formula	symmetry	method	remark	onset of direct absorption at 1 per μm [eV]	computed onset above band gap [eV]	onset of direct absorption at 10 per μm [eV]	direct absorption at 589 nm [per μm]	efficiency of an ideal solar cell 0.5 μm thick by direct absorption [%]
monoclinic CaFeZrNbO7	C2/c	r2SCAN+U shifted to the HSE06 gap	-	3.57	0.05	4.56	0.00	0.8
trigonal RbPbScCl6	P-31c	r2SCAN+rVV10 shifted to the HSE06 gap	-	5.04	0.01	5.04	0.00	0.0
trigonal Pr2O2(CN2)	P-3m1	r2SCAN shifted to the HSE06 gap	4f levels left out	5.31	0.39	5.70	0.00	0.0
triclinic C8H14O8	P-1	r2SCAN+rVV10 shifted to the HSE06 gap	-	6.88	0.04	7.47	0.00	0.0